First-principles data

Within DFT-r2SCAN, HgTe (space group Pm-3n, cubic) is found to have a D_calc of 6.13 g/cm³, an E_compound − E_competing phases of 104 meV/atom, a cohesive energy per atom of 1.46 eV atom⁻¹ and a total DOS at the Fermi energy of 0.01 per eV per atom. Experiment gives HgTe (F-43m) a density of 8.079 g/cm³ (single crystal, 290 K) and a cohesive energy of 1.6 eV per atom (298 K).

CuScWCl7 (space group P-1) was studied in r²SCAN+rVV10, where its formation energy from the elements equals -1.52 eV atom⁻¹.

Within DFT-HSE06, Ba2PbTeO6 (space group R-3, rhombohedral) is found to have a computed minimum direct energy gap of 4.02 eV.

CrSbS8 (space group P1, triclinic) was studied in DFT-PBE, where its D_calc equals 2.19 g/cm³, its E_compound − E_competing phases equals 32 meV/atom and its cohesive energy per atom equals 3.37 eV atom⁻¹.

Mn2HfSn (space group Fm-3m, cubic) was studied in DFT-r2SCAN, where its volume per atom equals 17.1 Å3/atom.

Within DFT-r2SCAN, B2 TiNi is found to have a D_calc of 6.63 g/cm³, an E_compound − E_competing phases of 71 meV/atom, a cohesive energy per atom of 5.00 eV atom⁻¹ and a total DOS at the Fermi energy of 1.23 per eV per atom. Measurements on it find a density of 6.45 g/cm³ (austenite).

MgGeO2(OH)2 (space group P21/c) was studied in DFT-r2SCAN, where its volume per atom equals 7.7 Å3/atom.

Within r²SCAN+rVV10, Pb6Mg2Ge11O30 (space group R-3) is found to have a rigidity modulus of 28 GPa and a Young's modulus of 71 GPa.